DFT results

With PBEsol on HSE06 geometries, we obtain for a vacancy of Y in cubic Y2O3 (Ia-3) (charge 0, spin 1/2, on the Y site with 6 O at a mean 2.28 Å, about C2 symmetry, nucleus: Y with 6 O at 2.16 to 2.57 Å, 2.57 Å from the atom with the most spin, mean of 2 alike) (remark: the isotropic part lacks core polarization) an isotropic part of the ⁸⁹Y hyperfine tensor of 1.35 MHz and an A_dip(⁸⁹Y) (A∥ = A_iso + 2A_dip) of -0.23 MHz.